Calculations on a neutral Sc vacancy (14-fold site) in Sc5Sn2Sb (space group I4/mcm) (32-atom cell) with r2SCAN yield a mean outward NN displacement Δr around the defect of -0.028 angstrom and a greatest distance moved by any host atom of 0.095 angstrom. Calculations on neutral antisite gallium on the sulfur sublattice in Ga<sub>2</sub>SeS (space group R3m) (supercell of 28 atoms) with r²SCAN+D3(BJ) yield a mean outward NN displacement Δr around the defect of 0.143 angstrom and a greatest distance moved by any host atom of 0.199 angstrom. With r2SCAN, we obtain for a neutral missing palladium atom (4-fold site) in ZnPd<sub>3</sub>O<sub>6</sub> (space group Cmmm) (supercell of 40 atoms) a mean outward NN displacement Δr around the defect of -0.094 angstrom and a greatest distance moved by any host atom of 0.184 angstrom. Calculations on a neutral missing palladium atom in PdPt<sub>3</sub>Zr<sub>2</sub>Si<sub>4</sub> (space group P-4m2) (supercell of 40 atoms) with r2SCAN yield a mean outward NN displacement Δr around the defect of -0.081 angstrom and a greatest distance moved by any host atom of 0.209 angstrom. With rVV10, we obtain for a neutral Se vacancy (site 4 of 4) in Mo3VSe8 (space group Imm2) (24-atom cell) a mean outward NN displacement Δr around the defect of 0.030 angstrom and a greatest distance moved by any host atom of 0.116 angstrom. Calculations on a neutral Sr vacancy in Sr2IrZn7 (space group P-4m2) (30-atom cell) with r2SCAN yield a mean outward NN displacement Δr around the defect of -0.028 angstrom and a greatest distance moved by any host atom of 0.197 angstrom. Calculations on a neutral Al vacancy (site 2 of 4) in GaAl4P2As3 (space group Imm2) (30-atom cell) with r2SCAN yield a mean outward NN displacement Δr around the defect of -0.005 angstrom and a greatest distance moved by any host atom of 0.096 angstrom. Calculations on a neutral missing iridium atom in PtIrZr<sub>4</sub> (space group P4/mcc) (supercell of 24 atoms) with r2SCAN yield a mean outward NN displacement Δr around the defect of -0.014 angstrom and a greatest distance moved by any host atom of 0.097 angstrom.